Relaxed structures from a DFT study of the gas-phase protolysis BBr(NH2)2 + NH3 → B(NH2)3 + HBr

They can include metastable forms and fragments. Learned potentials proposed many of the starting structures.

A free molecule (1 B, 6 H and 3 N atoms, singlet), relaxed in ωB97X-D3(BJ):
10
pbc="F F F"
N 0.846 0.767 -0.862
H 0.534 1.157 -1.732
H 1.814 0.945 -0.662
B -0.001 0.002 0.001
N -1.37 -0.22 -0.353
H -1.991 -0.785 0.196
H -1.77 0.099 -1.216
N 0.521 -0.542 1.218
H -0.043 -1.047 1.877
H 1.459 -0.376 1.533
